1. TaV3O6 [R3, rhombohedral]: r2SCAN+U+rVV10 largest atomic moment 2.05 μB, magnetisation 0.22 T, lead of parallel spins over the best other order -113 meV per magnetic atom
2. Ta2FeNi4 [C2/m, monoclinic]: r²SCAN largest atomic moment 2.13 μB, magnetisation 0.23 T, size of the spin polarisation at Fermi level 26 %, lead of parallel spins over the best other order 33 meV per magnetic atom